Computed values

chalcopyrite LiGaTe2 (I-42d), (110) surface by r2SCAN+rVV10 → electron affinity (semilocal DFT) 3.66 eV, semilocal ionisation potential IP = E_vac − E_V 5.61 eV